Simulation summary

At the r2SCAN level, Cu2 Ge1 Hg1 S2 Te2 (C2, no. 5) (remark: without LO-TO splitting) shows a highest zone-center phonon frequency of 333 cm⁻¹.
According to HISS, Fe3 Zn1 (Pm-3m, no. 221) has a net magnetic moment of 2.2 μB per atom.